First-principles data

Mg17La2 (P63/mmc), -3% biaxial strain in the (11-20) plane, other dimensions held
functional: PBE
mean distance to the nearest neighbour: 2.978 Å
shortest distance from La to its first shell of neighbours: 3.445 Å
longest distance from La to its first shell of neighbours: 3.953 Å

MoSiC₂ (P3m1), +0.8% equibiaxial strain in (0001)
functional: LDA
remark: doubtful
density of states within about 0.2 eV of the Fermi level: 0.293 states/eV per atom

Mg₂GeSiN₄ (Pc), shear strain of +3% between the [100] and [010] directions
functional: LDA
electron effective mass: 0.31 m_e

L11 CuNi
functional: WC
mean Fermi velocity: 3.523 10⁵ m/s
largest spin moment on one atom: 0.000 μB